{"compound": "FeZnPBr", "space_group": "Pm", "system": "+0.8% biaxial strain in the (100) plane", "method": "DFT (PBE)", "net magnetization [μB per atom]": 0.00}